rev-vdW-DF2 run on rhombohedral CIn4Cl6O in R3m (remark: doubtful) finished: hole effective mass (harmonic mean over directions) = 1.039 m_e
HSE run on orthorhombic SnLi8SiO8 in Amm2 (remark: doubtful) finished: hole effective mass (harmonic mean over directions) = 2.158 m_e
GGA-PBEsol run on rhombohedral Cd6SnSe5Te2 in R3m (remark: doubtful: the gap is so narrow that the bands may be inverted) finished: hole effective mass (harmonic mean over directions) = 0.747 m_e
mBJ run on orthorhombic Ta2O5 in Pbam (remark: doubtful) finished: hole effective mass (harmonic mean over directions) = 5.284 m_e
AK13 run on tetragonal AlK2H5 in P4/mmm finished: hole effective mass (harmonic mean over directions) = 2.027 m_e
r²SCAN run on trigonal Bi2Se3 in P31c, -1% (10-10) biaxial strain (remark: doubtful) finished: hole effective mass (harmonic mean over directions) = 0.756 m_e; vs measured: unstrained Bi2Se3 (R-3m): hole mass = 0.25 m_e (cyclotron mass, B perpendicular to c)
r²SCAN+D3(BJ) run on monoclinic SrClI in C2/m (remark: doubtful) finished: hole effective mass (harmonic mean over directions) = 1.613 m_e
GGA-PBEsol run on Cd5HgSSe5 in R3 finished: hole effective mass (harmonic mean over directions) = 0.119 m_e
r²SCAN-L run on hexagonal PbS in P63mc, -1% (0001) biaxial strain finished: hole effective mass (harmonic mean over directions) = 0.421 m_e; vs measured: unstrained PbS (halite, Fm-3m): hole mass = 0.1 m_e (density-of-states)
GGA-PBEsol run on rhombohedral La2CaGeO6 in R-3 finished: hole effective mass (harmonic mean over directions) = 1.356 m_e, Voigt–Reuss–Hill shear modulus = 51.26 GPa, polycrystalline Young's modulus (Hill) = 136.3 GPa, C11 = 235.3 GPa, C12 = 96.68 GPa
r²SCAN+D3(BJ)-ATM run on BaSr2Lu2O6 in I4/mmm, on the lattice of BaSr2Sc2O6 finished: hole effective mass (harmonic mean over directions) = 2.200 m_e
rVV10 run on triclinic C12H36Cl12O6S6Tc3 in P-1, at p = 3 GPa (remark: doubtful) finished: hole effective mass (harmonic mean over directions) = 4.862 m_e
TASK run on rhombohedral NaCl in R3m, +3% (11-20) biaxial strain (remark: doubtful) finished: hole effective mass (harmonic mean over directions) = 3.737 m_e
GGA-PBEsol run on rhombohedral Al4C3, shear strain of +1.2% between the [1-100] and [11-20] directions finished: hole effective mass (harmonic mean over directions) = 0.744 m_e, E(ε) − E(0) = 0.540 meV per atom, shear stress component = 1.261 GPa
optB88-vdW run on trigonal FeCdRbCsH6 in P3m1 (remark: doubtful) finished: hole effective mass (harmonic mean over directions) = 7.902 m_e
MGGAC run on tetragonal ZrCa2O4 in I4/mmm finished: hole effective mass (harmonic mean over directions) = 1.445 m_e
BEEF-vdW run on r-BN in R3m (remark: doubtful: it relaxed to a cell whose proportions differ from the given one's by over 8%) finished: hole effective mass (harmonic mean over directions) = 0.990 m_e
GGA-PBEsol run on monoclinic AuIrS4 in P2/m, (001) plane strained biaxially by +2.25%, remaining dimensions unchanged finished: hole effective mass (harmonic mean over directions) = 0.599 m_e, E(ε) − E(0) = 11.68 meV per atom, average in-plane stress (tensile positive) = 4.327 GPa
r²SCAN run on Ba3VN3 in Cmcm (remark: doubtful: the gap is so narrow that the bands may be inverted) finished: hole effective mass (harmonic mean over directions) = 2.701 m_e
rVV10 run on triclinic C18H10F3NO6S4 in P-1, at p = 2 GPa (remark: doubtful) finished: hole effective mass (harmonic mean over directions) = 3.861 m_e
mTASK run on monoclinic Zn2Si2P3Sb in C2 finished: hole effective mass (harmonic mean over directions) = 0.258 m_e
r²SCAN run on orthorhombic NbLu3O7 in Cmcm, at the lattice parameters of La3NbO7 finished: hole effective mass (harmonic mean over directions) = 1.750 m_e
TM run on cubic perovskite ZrBaO3, -3% (110) biaxial strain finished: hole effective mass (harmonic mean over directions) = 1.263 m_e, E(ε) − E(0) = 29.57 meV per atom, average in-plane stress (tensile positive) = -10.88 GPa
GGA-PBEsol run on double perovskite YbNaCs2Cl6, (001) plane strained biaxially by +2.4%, remaining dimensions unchanged (remark: doubtful) finished: hole effective mass (harmonic mean over directions) = 1.840 m_e
optB88-vdW run on α-B in R-3m finished: hole effective mass (harmonic mean over directions) = 0.298 m_e; vs measured: B (β-rhombohedral, R-3m): hole mass = 1.8 m_e
DFT-LDA run on tetragonal TeI4 in I41/amd finished: hole effective mass (harmonic mean over directions) = 1.957 m_e
DFT-LDA run on rhombohedral PbRbCl3 in R-3c finished: hole effective mass (harmonic mean over directions) = 0.294 m_e
WC run on cubic MgO in Pm-3m finished: hole effective mass (harmonic mean over directions) = 1.145 m_e
r²SCAN run on rhombohedral CrLiSe2 in R-3m finished: hole effective mass (harmonic mean over directions) = 0.789 m_e, highest spin moment of any atom = 3.156 μ_B
HSE06+D3 run on hexagonal MoW2Se6 in P-6m2, -0.75% (0001) biaxial strain (remark: doubtful) finished: hole effective mass (harmonic mean over directions) = 0.925 m_e
GGA-PBEsol run on 3R-CuCNS, uniaxial strain ε = -0.8% along [11-20] finished: hole effective mass (harmonic mean over directions) = 0.643 m_e, E(ε) − E(0) = 0.158 meV per atom, uniaxial stress σ (positive in tension) = -0.310 GPa
AM05 run on trigonal Mo2AgScO8 in P-3m1 (remark: doubtful) finished: hole effective mass (harmonic mean over directions) = 8.708 m_e